Simulation summary

| Formula | Space group | System | Theory | Lattice constant a [Å] | Lattice constant c [Å] | Mean distance from the doped site to its 6 nearest neighbours [Å] | Change in volume per atom [%] |
|---|---|---|---|---|---|---|---|
| AlGaIn2O6 | R3 | Zn on the Al site, 1 out of 4 | PBE | 5.300 | 14.02 | 2.116 | 1.401 |